Calculated properties

## GeSi$_3$ (space group P3m1), (10-10) in-plane biaxial strain of +1%
Tersoff (force field) results
lowest optical-branch frequency at the BZ center (negative for an imaginary mode): 144.9 1/cm

## AgHV$_2$O$_6$ (space group R3)
DFT (PBEsol) results
V/N: 10.4 Å³ per atom

## cubic SrTiO3 (space group Pm-3m)
DFT (r2SCAN) results
direction-averaged hole mass m$_h$ (harmonic mean): 1.151 m₀

## Cd$_3$HgSe$_4$ (space group Pm)
DFT (PBEsol) results
V/N: 28.3 Å³ per atom